Q: What does r²SCAN give for ScTiAl₂ (space group P4/mmm, tetragonal)?
A: The field gradient Vzz (Sc) is -0.45 ×10²¹ V/m², the field gradient's asymmetry (Sc) is 0.00, the quadrupole coupling size (Sc) is 2.39 MHz, the highest NQR line (Sc) is 0.512 MHz, the field gradient Vzz (Ti) is 2.48 ×10²¹ V/m² and the field gradient's asymmetry (Ti) is 0.00.